{"formula": "copper platinum bismuth sulfide CuPtBiS3", "sg": "P2_12_12_1", "case": "(0 0 1) surface, 6.2 Å thick", "xc": "vdW-DF2", "remark": "doubtful: it includes the strain energy of another functional's geometry", "surface energy γ [J/m²]": 0.32}